First-principles data

Q: What does r2SCAN give for the 197Au Mössbauer effect in YAu2Ga2 [No. 139]?
A: The quadrupolar splitting for Au is -0.52 mm/s, the Au-site Vzz is -4.91 ×10²¹ V/m² and the quadrupole asymmetry parameter for gold is 0.00.

Task: estimate the r2SCAN result for CaRh3Si2 [Imma].
Answer: bandwidth of hyperbolic dispersion 0.00 eV

Q: What does r2SCAN give for Zr3Pd4Bi2Sb2 [No. 121]?
A: The electron effective mass including polaronic renormalisation is 0.63 m_e.

Task: estimate the r2SCAN+rVV10 with HSE06 band edges result for the Ru(0001)–LiTaO3(11−20) (lithium niobate structure) interface.
Answer: electron injection barrier 1.66 eV

Task: estimate the HSE06+SOC result for LaBi3S6 [No. 11].
Answer: σ/τ at zero doping and T = 600 K 2e-05 ×10¹⁸ per Ω m s

Task: estimate the r2SCAN+rVV10 with HSE06 band edges result for a Gd(Cd) center in CdIn4P4Se [No. 160] (remark: 4f levels left out).
Answer: (+/0) CTL above the VBM 1.24 eV and (+/0) CTL below the CBM 0.01 eV

Task: estimate the r2SCAN+SOC result for electrons in YAs3O9 [Cc].
Answer: S (900 K, doping 1e+21 cm⁻³) -47 μV/K

Q: What does HSE06+SOC give for the Al0.5625In0.4375P/Ga0.5Al0.5As heterojunction on GaAs(001)?
A: The conduction band step from the first layer to the second layer is 0.227 eV.

Q: What does r2SCAN+SOC give for Sr4Bi2S [No. 64] (remark: The undoped crystal's own electrons and holes change the coefficient by 10 μV/K or more up to 10¹⁸ per cm³ at 900 K, and the second set's often at heavier doping and lower temperature too. Those values hang on the gap, and on giving electrons and holes the same relaxation time. r2SCAN usually makes a gap too narrow. HSE06 gives these bands a gap of 0.62 eV)?
A: The Seebeck coefficient S (undoped, DOS scattering, 300 K) is -989 μV/K.

Task: estimate the r2SCAN result for K2HgSi4O10 [No. 2].
Answer: Hg-site Vzz -34.7 ×10²¹ V/m², quadrupole asymmetry parameter for mercury 0.30, Hg quadrupolar coupling magnitude 325 MHz and highest Hg NQR frequency 165 MHz

Task: estimate the r2SCAN result for Y2Ni2Ir [No. 15].
Answer: Ir-site Vzz -15.2 ×10²¹ V/m², quadrupole asymmetry parameter for iridium 0.12, Ir quadrupolar coupling magnitude 300 MHz and highest Ir NQR frequency 151 MHz

Task: estimate the r2SCAN result for MnScInTe3 [No. 11].
Answer: Néel transition temperature 41 K, mean-field ordering temperature 467 K and magnon band width 31 meV

Task: estimate the HSE06+SOC result for n-type conduction in BaAuSe3 [No. 11].
Answer: S (300 K, doping 1e+18 cm⁻³) 0 μV/K, S (300 K, doping 1e+19 cm⁻³) 0 μV/K, S (300 K, doping 1e+20 cm⁻³) 0 μV/K and S (300 K, doping 1e+21 cm⁻³) 2 μV/K

Q: What does r2SCAN+rVV10 give for BaAg2GeSe4 [No. 23]?
A: The r.m.s. amplitude of vibration of germanium parallel to the a axis at 298 K is 0.098 Å, the rms vibrational amplitude of Ge in the b direction at 298 K is 0.106 Å, the root mean square atomic displacement (Ge, ∥ c, 298 K) is 0.110 Å, the r.m.s. amplitude of vibration of selenium parallel to the a axis at 298 K is 0.112 Å, the rms vibrational amplitude of Se in the b direction at 298 K is 0.116 Å and the root mean square atomic displacement (Se, ∥ c, 298 K) is 0.126 Å.

Task: estimate the HSE06 result for Ba2YbSbO6 [Fm-3m].
Answer: calculated Eg (direct) 4.87 eV

Q: What does HSE06 give for monoclinic CuO?
A: The m_spin(Cu) is 0.70 μ_B.
As measured, it has an ordered moment of 0.65 μB (for Cu).